Calculated properties

Within PET-OMAD-S (machine-learned potential), La3AuCu2 (P4/mmm) is found to have a C44 of 16.95 GPa, a VRH Poisson's ratio of 0.404, a longitudinal acoustic velocity (polycrystalline average) of 3.105 km s⁻¹, a transverse elastic wave velocity in the polycrystal of 1.244 km s⁻¹ and a Debye temperature from elastic constants of 145.6 K.
Sc₂SbS (No. 187) was studied in PET-MAD-S 1.6 (machine-learned potential), where its C44 equals 64.24 GPa, its VRH Poisson's ratio equals 0.245, its longitudinal acoustic velocity (polycrystalline average) equals 5.567 km s⁻¹, its transverse elastic wave velocity in the polycrystal equals 3.236 km s⁻¹ and its Debye temperature from elastic constants equals 382.3 K.
RbSrSbCl₆ (No. 149) was studied in PET-OMAD-S+D3(BJ) (machine-learned potential) (remark: doubtful: it relaxed to a cell whose proportions differ from the given one's by over 8%), where its C44 equals 5.83 GPa, its VRH Poisson's ratio equals 0.395, its longitudinal acoustic velocity (polycrystalline average) equals 2.647 km s⁻¹, its transverse elastic wave velocity in the polycrystal equals 1.104 km s⁻¹ and its Debye temperature from elastic constants equals 116.8 K.
CsLi₂As (No. 166) was studied in PET-MAD-S 1.6 (machine-learned potential), where its C44 equals 5.09 GPa and its VRH Poisson's ratio equals 0.216.
Within PET-MAD-S 1.6 (machine-learned potential), Ga₄BAs₅ (No. 82) is found to have a C44 of 66.11 GPa, a VRH Poisson's ratio of 0.213, a Vickers hardness H_V from an empirical formula of 7.957 GPa, a longitudinal acoustic velocity (polycrystalline average) of 5.192 km s⁻¹, a transverse elastic wave velocity in the polycrystal of 3.134 km s⁻¹ and a Debye temperature from elastic constants of 376.6 K.
BaRhSbO₆ (No. 149) was studied in optPBE-vdW, where its C44 equals 32.01 GPa, its largest local magnetic moment (spin contribution) equals 1.007 Bohr magnetons, its VRH Poisson's ratio equals 0.324, its longitudinal acoustic velocity (polycrystalline average) equals 4.985 km s⁻¹, its transverse elastic wave velocity in the polycrystal equals 2.543 km s⁻¹ and its Debye temperature from elastic constants equals 337.7 K.
NiCo₂In₃ (No. 123) was studied in PET-OMat-S (machine-learned potential), where its C44 equals 65.76 GPa, its VRH Poisson's ratio equals 0.350, its longitudinal acoustic velocity (polycrystalline average) equals 4.220 km s⁻¹, its transverse elastic wave velocity in the polycrystal equals 2.024 km s⁻¹ and its Debye temperature from elastic constants equals 272.4 K.
Within PET-OMat-S (machine-learned potential), CsRbLi2Te2 (P4mm) is found to have a C44 of 7.08 GPa, a VRH Poisson's ratio of 0.256, a longitudinal acoustic velocity (polycrystalline average) of 2.702 km s⁻¹, a transverse elastic wave velocity in the polycrystal of 1.548 km s⁻¹ and a Debye temperature from elastic constants of 157.0 K.
Mg2Cd4ZnSe7 (R3m) was studied in PET-MAD-S 1.6+D3(BJ) (machine-learned potential), where its C44 equals 15.19 GPa, its VRH Poisson's ratio equals 0.350, its longitudinal acoustic velocity (polycrystalline average) equals 3.880 km s⁻¹, its transverse elastic wave velocity in the polycrystal equals 1.863 km s⁻¹ and its Debye temperature from elastic constants equals 208.6 K.
CaMgZn2Al (I-4m2) was studied in MACE-MPA-0 (machine-learned potential), where its C44 equals 30.35 GPa, its VRH Poisson's ratio equals 0.294, its longitudinal acoustic velocity (polycrystalline average) equals 4.754 km s⁻¹, its transverse elastic wave velocity in the polycrystal equals 2.566 km s⁻¹ and its Debye temperature from elastic constants equals 309.0 K.
MgYZn₂Pb (No. 119) was studied in PET-OMat-S (machine-learned potential), where its C44 equals 23.78 GPa, its VRH Poisson's ratio equals 0.316, its longitudinal acoustic velocity (polycrystalline average) equals 3.551 km s⁻¹, its transverse elastic wave velocity in the polycrystal equals 1.841 km s⁻¹ and its Debye temperature from elastic constants equals 218.3 K.
NaBaAs (No. 129) was studied in PET-OMat-S (machine-learned potential), where its C44 equals 17.27 GPa, its VRH Poisson's ratio equals 0.243, its longitudinal acoustic velocity (polycrystalline average) equals 3.547 km s⁻¹, its transverse elastic wave velocity in the polycrystal equals 2.066 km s⁻¹ and its Debye temperature from elastic constants equals 217.2 K.